First-principles data

At the PBEsol level, K5LiSbAs (space group #160) shows an electron effective mass of 0.13 m_0. According to SCAN, zinc-blende BeSe has an electron effective mass of 0.35 m_0. At the BLYP level, Cs3Rb2CuBiSb (space group #160) shows an electron effective mass of 0.14 m_0. At the LDA level, Mg2Sn2GeO8 (space group C2/m) shows an electron effective mass of 0.29 m_0. According to PBEsol+D3, S (space group #15) has an electron effective mass of 0.38 m_0. At the PBEsol level, CsAgTeCl6 (space group #149) (remark: doubtful) shows an electron effective mass of 1.72 m_0. According to HLE16, Pd2GeO6 (space group #12) has an electron effective mass of 1.27 m_0. According to SCAN+rVV10, Ba2SrCaO4 (space group #123) has an electron effective mass of 0.52 m_0. According to r²SCAN, SrAg2S2 (space group P-3m1) has an electron effective mass of 0.20 m_0. According to r²SCAN, Rb4CuAu3O8 (space group #8) has an electron effective mass of 2.61 m_0. At the OFR2 level, Pb4Sn2Te5Se (space group C2/m) (remark: doubtful) shows an electron effective mass of 0.14 m_0. At the rev-vdW-DF2 level, BiSb3S2Te4 (space group #6) (remark: doubtful: the gap is so narrow that the bands may be inverted) shows an electron effective mass of 0.16 m_0. At the LDA level, SnPt2S6 (space group #12) shows an electron effective mass of 0.57 m_0. At the BEEF-vdW level, ZnCd4S4Se (space group #1) shows an electron effective mass of 0.12 m_0. According to HSE06, Mg4SiGeO8 (space group #216) has an electron effective mass of 0.37 m_0. According to rev-vdW-DF2, Sb4S3Se3 (space group #26) has an electron effective mass of 0.39 m_0. According to rVV10, BeTlSbCl6 (space group #143) has an electron effective mass of 1.29 m_0. According to mTASK, CaBi2O6 (space group #162) has an electron effective mass of 0.53 m_0. According to vdW-DF2, a two-dimensional (2D) nanosheet of In2TeSe (space group #186) (1-layer slab) has an electron effective mass of 0.16 m_0. According to TASK, KNa4I5 (space group #71) has an electron effective mass of 0.35 m_0. According to HSE12s, Zn2SiGeP4 (space group I-4) has an electron effective mass of 0.65 m_0. At the PBEsol level, CsPbI2Cl (space group #31) shows an electron effective mass of 0.60 m_0. According to r²SCAN+rVV10, InCrO3 (space group #148) has an electron effective mass of 0.35 m_0. At the vdW-DF2 level, Na2AlScTeSe3 (space group #12) shows an electron effective mass of 0.38 m_0. At the vdW-DF-cx level, LiMgH3 (space group #148) shows an electron effective mass of 0.51 m_0. At the PBEsol level, Si5CGe4 (space group #82) shows an electron effective mass of 0.25 m_0. According to PBEsol, Tl2PdHgCl6 (space group #12) (remark: doubtful) has an electron effective mass of 1.56 m_0. According to r²SCAN, SnPt3S8 (space group #10) has an electron effective mass of 0.51 m_0. At the HISS level, YGaF6 (space group #225) shows an electron effective mass of 0.60 m_0. At the r²SCAN+SOC level, Na2ThAg2Se4 (space group #12) shows an electron effective mass of 0.29 m_0. At the r²SCAN level, CdHg4ZnS6 (space group #8) shows an electron effective mass of 0.06 m_0. At the SCAN+rVV10 level, Ca2AsH (space group #129) shows an electron effective mass of 0.58 m_0.